Calculated properties

According to DFT-r2SCAN, a dilute Pd solute in Ta4CN (C2/m) has a ΔH_sol(Pd on Ta site) of 1.17 eV, a ΔH_sol(Pd on Ta site) at saturation of 1.68 eV and a volume change per Pd atom substituting for Ta of 0.6 Å3.